| crystal | symmetry | functional | result |
|---|---|---|---|
| Ni2Ba2FrF9 | R3m, #160 | r²SCAN+U | hole mass (in the ab plane) 4.3 m_e; hole mass (along c) 8.5 m_e |
| Bi2HgK4 | R-3m, #166 | r²SCAN+rVV10 | hole mass (in the ab plane) 2.2 m_e; hole mass (along c) 4.2 m_e |
| SnZn2O4 | P4_122, #91 | r²SCAN | hole mass (in the ab plane) 2.6 m_e; hole mass (along c) 8.3 m_e |
| Cu6La2Ba4O13 | Fmmm, #69 | r²SCAN | hole mass (along a) 0.70 m_e; hole mass (along b) 0.89 m_e; hole mass (along c) 20 m_e |
| FeAcIO6 | P312, #149 | r²SCAN | hole mass (in the ab plane) 5.2 m_e |
| Li7SbO6 | R3, #146 | r²SCAN | hole mass (in the ab plane) 14 m_e; hole mass (along c) 13 m_e |
| LuSAt | Pmmn | r²SCAN+rVV10 | hole mass (along a) 0.19 m_e; hole mass (along c) 1.1 m_e; hole mass (along b) 1.6 m_e |
| ZnRhPuO6 | P-31c | r²SCAN | hole mass (in the ab plane) 2.1 m_e; hole mass (along c) 16 m_e |
| ZnKAsCl6 | P312, #149 | r²SCAN+rVV10 | hole mass (in the ab plane) 16 m_e; hole mass (along c) 12 m_e |
| InBe2KF8 | C2/m, #12 | r²SCAN | hole mass (along b) 8.7 m_e; hole mass (at 15° from [10−1]) 9.1 m_e |
| C14H8Cu2N14 | P2_1/c, #14 | r²SCAN+rVV10 | hole mass (along b) 2.6 m_e; hole mass (along a) 6.7 m_e |
| VCuO3 | Cm, #8 | r²SCAN | hole mass (normal to the bc plane) 1.9 m_e; hole mass (along b) 2.8 m_e; hole mass (along c) 5.5 m_e |